At the PBEsol ΔSCF on r2SCAN+rVV10 geometries level, a Br atom (bonded to Si, and to 2 Hf of the surface) of intact adsorbed SiBr4 on surface-hydroxylated m-HfO2(-111) (2.3 OH_t and 2.3 OH_br per nm²) (surface coverage 0.76 nm⁻²) (remark: its lab check passed, but had no case like this; partly dissociated, with a bond stretched by over 18%; at best metastable, as a reacted form is lower) shows a Br 3d5/2 binding energy (referenced to the vacuum level of the adsorbate-free surface, calibrated to one measured line) of 73.76 eV.